Ru self-diffusion along the coincidence interface of Ru(0001) with bcc Ta(110), matched at 6:5 surface cells, rotated by 19.5°, Ta strained by 0.2% and -1.8% by DFT-PBEsol (remark: the same calculation in r2SCAN missed its lab check; an idealized interface; metastable, as the host can rebuild around the defect) → ruthenium vacancy formation energy 2.11 eV